First-principles data

Within LAK ΔSCF on r2SCAN geometries, an O atom (neighbours In at 2.08 Å (which has 5 O), In at 2.12 Å (5 O), In at 2.17 Å (6 O); 2.54 Å from the defect) at an O vacancy holding two H (charge 0; as two H on metals; the missing O was bonded to 1 In, 1 Ga and 2 Zn; nearest metals Ga at 1.9 Å, Zn at 2.2 Å, In at 2.4 Å, Zn at 2.5 Å and Ga at 3.5 Å) in a-InGaZnO4 obtained at a quenching rate of 3 K ps⁻¹ (remark: not checked against measurements; a learned potential made the glass) is found to have a core-level O 1s binding-energy shift (relative to its element's mean in the defect-free film) of -0.35 eV.